Simulation summary

Within DFT-HSE06, quadruple perovskite Mn7LaO12 (#12) is found to have an electron effective mass along the lightest direction of 0.51 m₀, a conduction-band effective mass along the heaviest axis of 1.7 m₀, a density of states effective mass for electrons of 0.58 m₀, an effective density of states in the conduction band at 300 K of 1.1e+19 per cm³, a hole effective mass of 1.2 m₀ and an effective mass of holes mh along the lowest-mass direction of 0.76 m₀.
CdAg2GeO4 (#82) was studied in HSE06 + SOC, where its electron effective mass along the lightest direction equals 0.27 m₀, its conduction-band effective mass along the heaviest axis equals 0.31 m₀, its density of states effective mass for electrons equals 0.28 m₀, its effective density of states in the conduction band at 300 K equals 3.7e+18 per cm³, its hole effective mass equals 1.2 m₀ and its effective mass of holes mh along the lowest-mass direction equals 0.85 m₀.